Compound  Space group  Method  Surface energy [J/m²]
Bi$_{3}$Pb$_{5}$(1 0 0) surface  Amm2  r²SCAN+rVV10  0.41
PbS$_{3}$(1 0 2) surface  P2$_{1}$/m  r²SCAN+rVV10  0.25